Calculated properties

HSE06 on r2SCAN geometries run on a-InGaZnO4 at a low density of 4.75 g/cm³, Zn atom (bonded to 4 O; 3.67 Å from the defect) at an O vacancy (charge +2; the missing O was bonded to 1 In and 1 Ga; nearest metals In at 2.4 Å, Ga at 2.5 Å, In at 3.0 Å, Ga at 3.3 Å and Zn at 3.3 Å) (remark: such values missed their lab check; a learned potential made the glass; includes a lasting rearrangement of the glass) finished: zinc-67 quadrupolar coupling C_Q = 19.3 MHz